Calculated properties

rVV10 gives In2Ga2TeSe2S [Cm] a shear modulus (Hill average) of 14.61 GPa, a Young's modulus (Hill average) of 37.13 GPa, a highest zone-centre vibration of the computed cell of 261.9 cm⁻¹, an energy of mixing from In4TeSe2S and Ga4TeSe2S in the Cm structure of 12.17 meV/atom and a Poisson's ratio (Hill average) of 0.271.
SevenNet-0 (machine-learned potential) predicts that GaAlSrTe<sub>4</sub> [I222, orthorhombic] has a shear modulus (Hill average) of 10.79 GPa, a Young's modulus (Hill average) of 28.18 GPa, a highest zone-centre vibration of the computed cell of 295.7 cm⁻¹, a Poisson's ratio (Hill average) of 0.306, a longitudinal speed of sound in a polycrystal of 2.818 km/s and a transverse speed of sound in a polycrystal of 1.491 km/s.
PET-MAD-S 1.6 (machine-learned potential) predicts that W<sub>2</sub>AlCuO<sub>8</sub> [C2/c, monoclinic] has a shear modulus (Hill average) of 63.28 GPa, a Young's modulus (Hill average) of 168.1 GPa, a highest zone-centre vibration of the computed cell of 850.4 cm⁻¹, a Poisson's ratio (Hill average) of 0.329, a longitudinal speed of sound in a polycrystal of 5.640 km/s and a transverse speed of sound in a polycrystal of 2.850 km/s.
HSEsol predicts that Sr2CuPdCl8 [Fmmm] (remark: not the ground state) has a shear modulus (Hill average) of 14.57 GPa, a Young's modulus (Hill average) of 39.03 GPa, a highest zone-centre vibration of the computed cell of 329.4 cm⁻¹, a largest spin moment on one atom of 0.636 μB, an energy of mixing from SrCuCl4 and SrPdCl4 in the I4/mcm structure of -0.189 meV/atom and a Poisson's ratio (Hill average) of 0.340.
When BaO (Fm-3m) is measured, the shear modulus is 36.7 GPa. When BaO (rock salt, Fm-3m) is measured, the Poisson's ratio is 0.282 (280 K, adiabatic, Hill average of single-crystal constants, ultrasonic pulse) and the longitudinal speed of sound is 4.528 km/s (296 K, adiabatic, Hill average of single-crystal constants, ultrasonic pulse). DFT (PBEsol) predicts that NiAs-type BaO (initial space group P63/mmc) has a shear modulus (Hill average) of 30.11 GPa, a Young's modulus (Hill average) of 79.86 GPa, an energy relative to the rocksalt structure of 3.00 meV/atom, a Poisson's ratio (Hill average) of 0.326 and a longitudinal speed of sound in a polycrystal of 4.267 km/s.
r2SCAN meta-GGA predicts that ordered InSe<sub>0.5</sub>S<sub>0.5</sub> [R3m, rhombohedral] has a shear modulus (Hill average) of 21.72 GPa, a Young's modulus (Hill average) of 56.40 GPa, an elastic constant C11 of 80.04 GPa, an elastic constant C12 of 36.55 GPa, an elastic constant C13 of 29.00 GPa and an elastic constant C33 of 71.67 GPa.
PET-OMAD-S (machine-learned potential) predicts that Ga<sub>2</sub>ZnSe<sub>3</sub>Te [P1, triclinic] has a shear modulus (Hill average) of 24.68 GPa, a Young's modulus (Hill average) of 61.01 GPa, a highest zone-centre vibration of the computed cell of 240.9 cm⁻¹, a Poisson's ratio (Hill average) of 0.236, a longitudinal speed of sound in a polycrystal of 3.641 km/s and a transverse speed of sound in a polycrystal of 2.140 km/s.
PET-MAD-S 1.6+D3(BJ) (machine-learned potential) predicts that ordered AlTe<sub>0.25</sub>S<sub>0.75</sub> [Cm, monoclinic] has a shear modulus (Hill average) of 20.11 GPa, a Young's modulus (Hill average) of 50.19 GPa, a highest zone-centre vibration of the computed cell of 453.6 cm⁻¹, an energy of mixing from AlTe and AlS in the P-3m1 structure of 48.50 meV/atom and a Poisson's ratio (Hill average) of 0.248.